Calculated properties

We ran transition-state theory on rev-vdW-DF2//r²SCAN+rVV10 on the reaction HfI4 → HfI3* + I* at a full inhibitor layer of butylphosphonic acid (bound by BuPO3H2 → PC4H10O3* + ½ H2; 5.7 per nm²) on bare Ru(0001) surface (1.57 nm² cell, gas at 10 Pa) (remark: not checked against measurements; from a constrained structure, not a true saddle; the final products' energy is unknown; the inhibitors move aside, over an unknown barrier; the reference layer relaxed to a lower form; with estimated vibrations) and found that its log10 of the net turnover frequency in s⁻¹ at 150 °C, neglecting competing reactions is -77.3, its log10 of the net turnover frequency in s⁻¹ at 250 °C, neglecting competing reactions is -62.9 and its log10 of the net turnover frequency in s⁻¹ at 350 °C, neglecting competing reactions is -53.0. When the reaction Ru(dmbd)(CO)3 → Ru(dmbd)(CO)2* + CO (Ru(dmbd)(CO)3 = tricarbonyl(2,3-dimethylbutadiene)ruthenium) on methylated amorphous SiO₂ as a model for SiOCH, with 2.8 Si–CH₃ nm⁻² and 1.4 OH nm⁻² (1.45 nm² cell, gas at 10 Pa) is calculated with transition-state theory on ωB97M-V//r²SCAN+rVV10 (remark: r2SCAN+rVV10 missed its lab check on sticking probabilities; one patch of a glass that a learned potential made; the slab may have a lower form), the log10 of the net turnover frequency in s⁻¹ at 150 °C, neglecting competing reactions is -13.3, the log10 of the net turnover frequency in s⁻¹ at 250 °C, neglecting competing reactions is -11.0, the log10 of the net turnover frequency in s⁻¹ at 350 °C, neglecting competing reactions is -9.5 and the log10 of the net turnover frequency in s⁻¹ at 450 °C, neglecting competing reactions is -8.4. We ran transition-state theory on rev-vdW-DF2//r²SCAN+rVV10 on the reaction HfCl4 → HfCl3* + Cl* on bare Cu(111) surface (0.88 nm² cell, gas at 10 Pa) (remark: this method missed its lab check on sticking probabilities; the product can fall back, so it assumes a further step that takes 1 s) and found that its log10 of the net turnover frequency in s⁻¹ at 150 °C, neglecting competing reactions is -4.6, its log10 of the net turnover frequency in s⁻¹ at 250 °C, neglecting competing reactions is -6.1, its log10 of the net turnover frequency in s⁻¹ at 350 °C, neglecting competing reactions is -7.0 and its log10 of the net turnover frequency in s⁻¹ at 450 °C, neglecting competing reactions is -7.7. We ran transition-state theory on rev-vdW-DF2//r²SCAN+rVV10 on the reaction Ru(tmm)(CO)3 → Ru(tmm)(CO)2* + CO* (Ru(tmm)(CO)3 = tricarbonyl(trimethylenemethane)ruthenium) at a full inhibitor layer of butylphosphonic acid (bound by BuPO3H2 → PC4H10O3* + ½ H2; 5.6 per nm²), less one molecule per cell, on clean (100)-oriented TiN surface (1.78 nm² cell, gas at 10 Pa) (remark: not checked against measurements; from a constrained structure, not a true saddle; the final products' energy is unknown; with estimated vibrations) and found that its log10 of the net turnover frequency in s⁻¹ at 150 °C, neglecting competing reactions is -47.3, its log10 of the net turnover frequency in s⁻¹ at 250 °C, neglecting competing reactions is -38.7 and its log10 of the net turnover frequency in s⁻¹ at 350 °C, neglecting competing reactions is -32.9. When the reaction Zr(NMe2)4 → C8H23N4Zr* + H* (by C-H scission; Zr(NMe2)4 = tetrakis(dimethylamido)zirconium) at a full inhibitor layer of butanethiol (bound by BuSH → C4H9* + S* + ½ H2; 2.7 per nm²), less one molecule per cell, on bare W(110) surface (1.48 nm² cell, gas at 10 Pa) is calculated with transition-state theory on r²SCAN+rVV10 (remark: not checked against measurements; assumes that the H is carried off; from a constrained structure, not a true saddle; its electronic state is in doubt; other bonds change too; the top may be a constrained point on the way into the layer; with estimated vibrations), the log10 of the net turnover frequency in s⁻¹ at 150 °C, neglecting competing reactions is 4.1, the log10 of the net turnover frequency in s⁻¹ at 250 °C, neglecting competing reactions is 2.8 and the log10 of the net turnover frequency in s⁻¹ at 350 °C, neglecting competing reactions is 1.2. We ran transition-state theory on rev-vdW-DF2//r²SCAN+rVV10 on the reaction Ru(tmm)(CO)3 → Ru(tmm)(CO)2* + CO (Ru(tmm)(CO)3 = tricarbonyl(trimethylenemethane)ruthenium) at a full inhibitor layer of butylphosphonic acid (bound by BuPO3H2 + OH* → PC4H10O3* + H2O; 3.3 per nm²) on amorphous HfO₂ with 6.7 OH per 100 Å² of surface (1.19 nm² cell, gas at 10 Pa) (remark: not checked against measurements; a higher saddle may lie on the way; an unconfirmed saddle; an upper limit; assumes that the by-product leaves freely; one patch of a glass that a learned potential made; the final products' energy is unknown; with estimated vibrations) and found that its log10 of the net turnover frequency in s⁻¹ at 150 °C, neglecting competing reactions is -35.0, its log10 of the net turnover frequency in s⁻¹ at 250 °C, neglecting competing reactions is -28.5 and its log10 of the net turnover frequency in s⁻¹ at 350 °C, neglecting competing reactions is -24.0. When the reaction O-[C3H9Si]* + AlMe2(OiPr) → O-AlMe(OiPr)* + [C3H9Si]Me (AlMe2(OiPr) = isopropoxodimethylaluminium) at a full inhibitor layer of (dimethylamino)trimethylsilane (bound by SiMe3(NMe2) + H* → SiC3H9* + C2H7N; 2.7 per nm²), less one molecule per cell, on amorphous Al2O3 with 7.2 OH per nm² (1.11 nm² cell, gas at 10 Pa) is calculated with transition-state theory on rev-vdW-DF2//r²SCAN+rVV10 (remark: not checked against measurements; a higher saddle may lie on the way; one patch of a glass that a learned potential made; the slab has a lower form; with estimated vibrations), the log10 of the net turnover frequency in s⁻¹ at 150 °C, neglecting competing reactions is -10.8, the log10 of the net turnover frequency in s⁻¹ at 250 °C, neglecting competing reactions is -6.3 and the log10 of the net turnover frequency in s⁻¹ at 350 °C, neglecting competing reactions is -3.6. We ran transition-state theory on r²SCAN+rVV10 on the reaction [C2H2N3]* + Ru(EtCp)2 → EtCp* + [C2H2N3]Ru(EtCp) (Ru(EtCp)2 = bis(ethylcyclopentadienyl)ruthenium) at a full inhibitor layer of 1,2,4-triazole (bound by triazole + NH2* → C2H2N3* + NH3; 3.4 per nm²), less one molecule per cell, on amorphous Si3N4 with 4.3 NH2 and 4.3 NH per nm² (1.16 nm² cell, gas at 10 Pa) (remark: not checked against measurements; from a constrained structure, not a true saddle; its edge-sharing tetrahedra may be unusually reactive; one patch of a glass that a learned potential made; the final products' energy is unknown; the slab has a lower form; with estimated vibrations) and found that its log10 of the net turnover frequency in s⁻¹ at 150 °C, neglecting competing reactions is -55.9, its log10 of the net turnover frequency in s⁻¹ at 250 °C, neglecting competing reactions is -45.5 and its log10 of the net turnover frequency in s⁻¹ at 350 °C, neglecting competing reactions is -38.4. We ran transition-state theory on r²SCAN+rVV10 on the reaction Si-H* + SiMe3(NMe2) → Si-NMe2* + SiHMe3 (SiMe3(NMe2) = (dimethylamino)trimethylsilane) on H-capped silicon (100)-(2×1) surface, one H on each atom of the dimers (1.18 nm² cell, gas at 10 Pa) (remark: this method missed its lab check on sticking probabilities; with estimated vibrations) and found that its log10 of the net turnover frequency in s⁻¹ at 150 °C, neglecting competing reactions is -14.8, its log10 of the net turnover frequency in s⁻¹ at 250 °C, neglecting competing reactions is -12.6, its log10 of the net turnover frequency in s⁻¹ at 350 °C, neglecting competing reactions is -11.0 and its log10 of the net turnover frequency in s⁻¹ at 450 °C, neglecting competing reactions is -9.8. We ran transition-state theory on HSE06-D3(BJ)//r²SCAN+rVV10 on the reaction [C2H5O]* + MoO2Cl2 → Cl* + [C2H5O]MoO2Cl at a full inhibitor layer of ethanol (bound by EtOH + OH* → C2H5O* + H2O; 4.5 per nm²) on hydroxylated m-ZrO₂(1̄11) surface (4.5 bridging OH/nm²) (1.33 nm² cell, gas at 10 Pa) (remark: not checked against measurements; no saddle was found; other bonds change too; the products lie above the transition state; with estimated vibrations) and found that its log10 of the net turnover frequency in s⁻¹ at 250 °C, neglecting competing reactions is 1.0, its log10 of the net turnover frequency in s⁻¹ at 400 °C, neglecting competing reactions is 4.1 and its log10 of the net turnover frequency in s⁻¹ at 550 °C, neglecting competing reactions is 4.1.